First-principles data

Crystal & Symmetry & Method & Bulk modulus B [GPa] \\
\hline
Zn₃IO₅F₃ & Cmmm & r2SCAN+rVV10 & 143 \\
Hf3Ti2Si3 & P63/mcm & r2SCAN & 150 \\
Ag₅AlTe₄ & P1 & r2SCAN+rVV10 & 38 \\
Ni₇Ga₂O₁₀ & P2₁/m & r2SCAN+U & 202 \\
TlIn3Ge4O14 & R-3m & r2SCAN & 223 \\
Y₆Ti₁₇O₄₃ & F4̄3m & r2SCAN & 169 \\
RbLa₃Hf₄Sb₂Te₂O₂₄ & P3̄ & r2SCAN & 89 \\
Ba₇Ta₈O₂₄ & Pm3̄m & r2SCAN & 200 \\
BaAl₂As₂ & P6₃/mmc & r2SCAN+rVV10 & 59 \\
Y₁₈O₁₈(CN₂)₆Te₂Se & P3̄1m & r2SCAN & 122 \\
ErScNi & Pnma & r2SCAN & 75 \\
TaRe2C2 & P63/mmc & r2SCAN & 372 \\